Calculated properties

Mg-substituted wurtzite ZnO (66.7% cation-site substitution), stress-free, one Mg32Zn16O48 SQS, homogeneous ferroelectric reversal along the path through the layered-hexagonal nonpolar reference
functional: PBEsol
remark: the same calculation in r2SCAN+rVV10 missed its lab check; real films switch at far lower fields
ideal coercive field from the steepest point of the switching energy profile, forward: 8.6 MV/cm
intrinsic coercive field for backward switching, from the steepest slope of the energy path: 8.9 MV/cm